Br₂LuS₂Sc (Pmm2) was studied in DFT-r2SCAN, where its reciprocal of the direction-averaged inverse hole effective mass equals 0.616 mₑ.
Pt5PdCo6 (Immm) was studied in EAM (force field), where its bulk modulus B equals 233 GPa.
Within PET-OMat-S (machine-learned potential), Zr2Ti3Ge4 (P21/c) is found to have a V/N of 17.2 Å3/atom.
Within DFT-PBEsol, the Mo₂O₆V(001) surface (P4₂/mnm) (thickness t = 8.3 Å) is found to have a net magnetization of 0.10 μB/atom.